Simulation summary

NbMoN<sub>2</sub> in P-3m1, -1% biaxial strain in the (10-10) plane / PET-MAD-S 1.6 (machine-learned potential) / energy relative to the unstrained cell: 4.100 meV/atom / mean in-plane stress, positive in tension: -6.163 GPa
NbMoPt<sub>2</sub> in Pm, +2% biaxial strain in the (001) plane / MACE-MPA-0 (machine-learned potential) / energy relative to the unstrained cell: 11.90 meV/atom / mean in-plane stress, positive in tension: 5.779 GPa
TiHfSi in P6<sub>3</sub>/mmc, +2.4% biaxial strain in the (0001) plane / DFT-PBEsol / energy relative to the unstrained cell: 18.17 meV/atom / mean in-plane stress, positive in tension: 7.085 GPa
GaAl7As8 in P-4m2, +3% biaxial strain in the (001) plane, other dimensions held / GFN1-xTB (tight binding) / energy relative to the unstrained cell: 16.25 meV/atom / mean in-plane stress, positive in tension: 3.671 GPa
Co<sub>4</sub>NiSi<sub>10</sub> in R-3m, +1.5% shear strain between [1-100] and [0001] / MACE-MPA-0 (machine-learned potential) / energy relative to the unstrained cell: 0.557 meV/atom / shear stress: 0.913 GPa
Hf<sub>2</sub>P<sub>3</sub>I<sub>3</sub> in Pm, +2% biaxial strain in the (001) plane / PBE+D3(BJ) / energy relative to the unstrained cell: 4.268 meV/atom / mean in-plane stress, positive in tension: 1.147 GPa
ScInN2 in R-3m, +1.5% uniaxial strain along [1-100] / DFT-PBEsol / energy relative to the unstrained cell: 2.639 meV/atom / uniaxial stress, positive in tension: 4.644 GPa
PdAu in R-3m, +1% biaxial strain in the (0001) plane / EAM (force field) / energy relative to the unstrained cell: 2.069 meV/atom / mean in-plane stress, positive in tension: 2.038 GPa
B2 RuAl in Pm-3m, +2.4% uniaxial strain along [110] / PET-MAD-S 1.6 (machine-learned potential) / energy relative to the unstrained cell: 6.346 meV/atom / uniaxial stress, positive in tension: 6.455 GPa
Cs<sub>2</sub>Sn<sub>2</sub>Cl<sub>3</sub>Br<sub>3</sub> in P4mm, +0.8% biaxial strain in the (110) plane / DFT-PBEsol (remark: doubtful) / energy relative to the unstrained cell: 0.364 meV/atom
Sr<sub>4</sub>Bi<sub>3</sub> in I-43d, +2.4% uniaxial strain along [111], other dimensions held / DFT-PBE / energy relative to the unstrained cell: 2.739 meV/atom / uniaxial stress, positive in tension: 0.926 GPa
SnSSe in P63mc, +1.5% biaxial strain in the (0001) plane / PET-OMat-S+D3(BJ) (machine-learned potential) / energy relative to the unstrained cell: 4.434 meV/atom / mean in-plane stress, positive in tension: 1.932 GPa
eta2-AlCu in C2/m, +2.4% uniaxial strain along [001], other dimensions held / PET-MAD-S 1.6 (machine-learned potential) / energy relative to the unstrained cell: 4.418 meV/atom / uniaxial stress, positive in tension: 4.195 GPa
Bi<sub>2</sub>RuFeO<sub>6</sub> in R3, +2.4% biaxial strain in the (0001) plane / MACE-MPA-0 (machine-learned potential) (remark: not the ground state) / energy relative to the unstrained cell: 1.792 meV/atom / mean in-plane stress, positive in tension: 3.010 GPa
Cr2Tl in I4/mmm, +3% biaxial strain in the (001) plane / PET-MAD-S 1.6 (machine-learned potential) / energy relative to the unstrained cell: 16.86 meV/atom / mean in-plane stress, positive in tension: 6.344 GPa
ordered Hf<sub>0.75</sub>Ti<sub>0.25</sub>O<sub>2</sub> in Immm, +1.5% biaxial strain in the (001) plane / PET-OMAD-S (machine-learned potential) / energy relative to the unstrained cell: 9.300 meV/atom / mean in-plane stress, positive in tension: 8.119 GPa
HfZrO4 in Pmmn, -1.6% biaxial strain in the (001) plane / PET-OMat-S (machine-learned potential) / energy relative to the unstrained cell: 10.26 meV/atom / mean in-plane stress, positive in tension: -9.182 GPa
GdNi<sub>5</sub> in P6/mmm, +1.5% uniaxial strain along [11-20] / MACE-MPA-0 (machine-learned potential) / energy relative to the unstrained cell: 1.644 meV/atom / uniaxial stress, positive in tension: 2.533 GPa
Ti<sub>2</sub>CS<sub>2</sub> in I4/mmm, -1% biaxial strain in the (001) plane / optB88-vdW / energy relative to the unstrained cell: 3.582 meV/atom / mean in-plane stress, positive in tension: -3.424 GPa
FeCo<sub>3</sub>PtNi<sub>3</sub> in P-4m2, +1.6% uniaxial strain along [001] / MACE-MPA-0 (machine-learned potential) / energy relative to the unstrained cell: 1.667 meV/atom / uniaxial stress, positive in tension: 2.871 GPa
InGa5P3As3 in Pm, +3% uniaxial strain along [001], other dimensions held / DFT-PBEsol / energy relative to the unstrained cell: 8.261 meV/atom / uniaxial stress, positive in tension: 3.973 GPa
Na<sub>2</sub>PdC<sub>2</sub> in P-3m1, +1.2% biaxial strain in the (0001) plane / DFT-PBEsol / energy relative to the unstrained cell: 0.942 meV/atom / mean in-plane stress, positive in tension: 0.752 GPa
ordered W<sub>0.25</sub>Mo<sub>0.75</sub> in P2/m, +1.5% biaxial strain in the (001) plane / EAM (force field) / energy relative to the unstrained cell: 10.46 meV/atom / mean in-plane stress, positive in tension: 7.002 GPa
wurtzite ZnSe in P6<sub>3</sub>mc, +1.5% biaxial strain in the (0001) plane / PET-OMat-S+D3(BJ) (machine-learned potential) / energy relative to the unstrained cell: 3.900 meV/atom / mean in-plane stress, positive in tension: 1.809 GPa